Simulation summary

Ni$_{2}$AuIn (F-43m); MACE-MPA-0 (machine-learned potential); C$_{11}$ 117.4 GPa; C$_{12}$ 143.6 GPa; C$_{44}$ 45.41 GPa
CsCu2P (I41/amd); MACE-MPA-0 (machine-learned potential); C$_{11}$ 40.67 GPa; C$_{12}$ 45.21 GPa; C$_{13}$ 30.66 GPa; C$_{33}$ 32.23 GPa; C$_{44}$ -3.18 GPa
Nb4V (I4/m); PET-OMat-S (machine-learned potential); C$_{11}$ 184.7 GPa; C$_{12}$ 181.8 GPa; C$_{13}$ 145.7 GPa; C$_{33}$ 217.1 GPa; C$_{44}$ -15.16 GPa
IrSi (iridium monosilicide) (Pm-3m); SevenNet-l3i5 (machine-learned potential) (remark: doubtful: the cell is unstable against strain in DFT); C$_{11}$ 249.4 GPa; C$_{12}$ 254.3 GPa; C$_{44}$ 12.10 GPa
Cd6InSb (I4/mmm); SevenNet-0 (machine-learned potential); C$_{11}$ 37.35 GPa; C$_{12}$ 31.05 GPa; C$_{13}$ 33.87 GPa; C$_{33}$ 70.94 GPa; C$_{44}$ -5.51 GPa
LiHfPd$_{2}$ (Fm-3m); SevenNet-0 (machine-learned potential); C$_{11}$ 108.6 GPa; C$_{12}$ 120.6 GPa; C$_{44}$ 19.49 GPa
MgIr$_{2}$Ga$_{2}$ (P4/mbm); DFT-PBEsol (remark: doubtful: the cell is unstable against strain in DFT); C$_{11}$ 161.3 GPa; C$_{12}$ 256.9 GPa; C$_{13}$ 110.6 GPa; C$_{33}$ 397.6 GPa; C$_{44}$ 84.18 GPa
MgLa2PbO6 (R-3); MACE-MPA-0 (machine-learned potential); C$_{11}$ 162.4 GPa; C$_{12}$ 185.3 GPa; C$_{13}$ 65.95 GPa; C$_{33}$ 174.5 GPa; C$_{44}$ 2.03 GPa
PbTe (lead telluride) (P6$_{3}$/mmc), starting prototype: wurtzite; PET-MAD-S 1.6 (machine-learned potential); C$_{11}$ 36.54 GPa; C$_{12}$ 45.72 GPa; C$_{13}$ 2.49 GPa; C$_{33}$ 85.68 GPa; C$_{44}$ 5.88 GPa; ΔE relative to the NiAs-type structure 120.4 meV per atom
AgNi8CuSn2 (P3m1); MACE-MPA-0 (machine-learned potential); C$_{11}$ 235.4 GPa; C$_{12}$ 125.6 GPa; C$_{13}$ 92.15 GPa; C$_{33}$ 264.2 GPa; C$_{44}$ 19.44 GPa
Fe$_{5}$GaPb$_{2}$ (I4/mmm); DFT-PBEsol; C$_{11}$ 204.9 GPa; C$_{12}$ 76.55 GPa; C$_{13}$ 99.13 GPa; C$_{33}$ 138.3 GPa; C$_{44}$ 58.33 GPa; polycrystalline Poisson's ratio ν (Hill average) 0.334
KAu3S2 (R-3m); vdW-DF-C09; C$_{11}$ 59.74 GPa; C$_{12}$ 63.06 GPa; C$_{13}$ 57.16 GPa; C$_{33}$ 97.89 GPa; C$_{44}$ 26.08 GPa
ordered In$_{0.5}$Sc$_{0.5}$BN$_{2}$ (I-42m), cell parameters taken from InGaB$_{2}$N$_{4}$; DFT-r2SCAN; C$_{11}$ 348.8 GPa; C$_{12}$ 198.0 GPa; C$_{13}$ 237.9 GPa; C$_{33}$ 495.4 GPa; C$_{44}$ -18.85 GPa
Ba$_{2}$Li$_{3}$Se$_{2}$Te$_{2}$ (I4/mmm); PET-OMAD-S (machine-learned potential); C$_{11}$ 62.62 GPa; C$_{12}$ 5.72 GPa; C$_{13}$ 16.09 GPa; C$_{33}$ 45.11 GPa; C$_{44}$ -2.27 GPa
Mn$_{5}$C$_{3}$ (I4/mcm), cell parameters taken from Mn$_{5}$B$_{3}$; MACE-MPA-0 (machine-learned potential) (remark: doubtful: a control may not isolate what it is meant to, or may not be quite as described); C$_{11}$ 187.5 GPa; C$_{12}$ 21.68 GPa; C$_{13}$ 157.4 GPa; C$_{33}$ 191.3 GPa; C$_{44}$ 38.58 GPa
Ni6Se (R-3m); SevenNet-0 (machine-learned potential); C$_{11}$ 273.8 GPa; C$_{12}$ 177.6 GPa; C$_{13}$ 136.7 GPa; C$_{33}$ 240.6 GPa; C$_{44}$ 22.26 GPa
CoAl$_{8}$ (I4/mmm); HSE12s (remark: doubtful: the cell is unstable against strain in DFT); C$_{11}$ 69.00 GPa; C$_{12}$ 155.5 GPa; C$_{13}$ 80.73 GPa; C$_{33}$ 163.7 GPa; C$_{44}$ 16.51 GPa
La$_{2}$Ru$_{3}$CoPb$_{4}$ (P-4m2); PET-OMat-S (machine-learned potential); C$_{11}$ 88.55 GPa; C$_{12}$ 66.01 GPa; C$_{13}$ 69.41 GPa; C$_{33}$ 124.9 GPa; C$_{44}$ -2.32 GPa
Ru$_{3}$Co$_{2}$Ag$_{5}$ (R-3m); MACE-MPA-0 (machine-learned potential); C$_{11}$ 226.1 GPa; C$_{12}$ 123.1 GPa; C$_{13}$ 51.25 GPa; C$_{33}$ 192.5 GPa; C$_{44}$ 26.92 GPa
Ru$_{5}$Rh$_{3}$ (Im-3m); PET-OMat-S (machine-learned potential) (remark: doubtful: the cell is unstable against strain in DFT); C$_{11}$ 48.55 GPa; C$_{12}$ 331.9 GPa; C$_{44}$ 156.0 GPa
CoAu$_{2}$In$_{2}$ (P3m1); DFT-HSE06 (remark: doubtful); C$_{11}$ 104.9 GPa; C$_{12}$ 105.1 GPa; C$_{13}$ 54.43 GPa; C$_{33}$ 157.2 GPa; C$_{44}$ 38.23 GPa
Sc$_{2}$MoS (R-3m); SevenNet-l3i5 (machine-learned potential) (remark: doubtful: the cell is unstable against strain in DFT); C$_{11}$ 112.6 GPa; C$_{12}$ 59.50 GPa; C$_{13}$ 54.27 GPa; C$_{33}$ 180.7 GPa; C$_{44}$ -32.99 GPa
CsYCl2Br2 (R3m); PET-OMat-S (machine-learned potential); C$_{11}$ -7.41 GPa; C$_{12}$ 59.03 GPa; C$_{13}$ 14.32 GPa; C$_{33}$ 28.63 GPa; C$_{44}$ 11.56 GPa
VPtSSe$_{3}$ (P3m1); r2SCAN+D3(BJ) (remark: doubtful: the cell is unstable against strain in DFT); C$_{11}$ 100.9 GPa; C$_{12}$ 93.52 GPa; C$_{13}$ 28.61 GPa; C$_{33}$ 44.71 GPa; C$_{44}$ 12.00 GPa